Computed values

1. aqueous [MoF3(OH)2(H2O)]⁻, distorted octahedral, triplet: ωB97M-V/SMD//B3LYP-D4 with no outer waters lowest Wiberg bond order from Mo to F 0.46, highest Wiberg bond order from Mo to F 0.53, lowest Wiberg bond order from Mo to hydroxide 0.79, highest Wiberg bond order from Mo to hydroxide 0.86, Wiberg bond order from Mo to water 0.22
2. aqueous species MoF$_{3}$(OH)(H$_{2}$O)$_{2}$⁻, geometry: octahedral, multiplicity: 4: ωB97M-V/SMD//B3LYP-D4 with no outer waters lowest Wiberg bond order from Mo to F 0.44, highest Wiberg bond order from Mo to F 0.48, Wiberg bond order from Mo to hydroxide 0.58, lowest Wiberg bond order from Mo to water 0.24, highest Wiberg bond order from Mo to water 0.26
3. aqueous [MoF$_{2}$(OH)$_{4}$]²⁻ ion, triplet state, octahedral geometry: ωB97M-V/SMD//B3LYP-D4 with no outer waters lowest Wiberg bond order from Mo to F 0.41, highest Wiberg bond order from Mo to F 0.44, lowest Wiberg bond order from Mo to hydroxide 0.54, highest Wiberg bond order from Mo to hydroxide 0.71
4. aqueous [MoOF$_{5}$(OH)]²⁻ ion, pentagonal-bipyramidal geometry, singlet state: ωB97M-V/SMD//B3LYP-D4 with no outer waters lowest Wiberg bond order from Mo to F 0.41, highest Wiberg bond order from Mo to F 0.54, Wiberg bond order from Mo to oxo 1.84, Wiberg bond order from Mo to hydroxide 0.73